compound  case  method  remark  net Ir growth per cycle (100 °C) [atoms/nm²]
thermal ALD of Ir on Ir(111) from Ir(C2H4)2Cp, then O2, then CH3OH  doses: 10 Pa for 2 s then 100 Pa for 10 s then 100 Pa for 10 s, with 5 s purges  a mean-field microkinetic model on rev-vdW-DF2 (worse than guessing on published processes)  this model missed its lab check; the model has no sink for the precursor's carbon, so any that stays limits growth; no growth of Ir, with solid C favoured; that may be false, as this functional puts deposition too far uphill; not yet steady  0.00